Computed values

Crystal, Space group, Method, Atomic volume [Å3/atom]
AuMnRbS2, No. 67, r²SCAN+rVV10, 23.9
Cs2KO7U2, No. 63, r²SCAN+U, 18.7
Ce2KS6, No. 71, r²SCAN+rVV10, 25.0
Ac2GaSi, P21/m, DFT-r2SCAN, 29.9
FeY5, No. 12, DFT-r2SCAN, 29.3
Cs2O6PuSr2, No. 12, r²SCAN+U, 21.4
IrMoRuW, No. 47, DFT-r2SCAN, 14.7
Ca3In3PtSn2, No. 189, DFT-r2SCAN, 25.2
Ba5ZnIn4, P4/mmm, DFT-r2SCAN, 37.8
Ba3In4, Immm, DFT-r2SCAN, 39.3
CsSrF3, R-3c, DFT-r2SCAN, 21.4
H6N4O4Pt, No. 12, r²SCAN+rVV10, 9.4
Fe2NiIr6, P42/mnm, DFT-r2SCAN, 13.4
Rb2Co[B6O7(OH)6]2·4H2O, No. 2, r²SCAN+U, 9.4
LaRb2Te4U, No. 10, r²SCAN+rVV10, 39.8
IrNiRh6, No. 123, DFT-r2SCAN, 13.5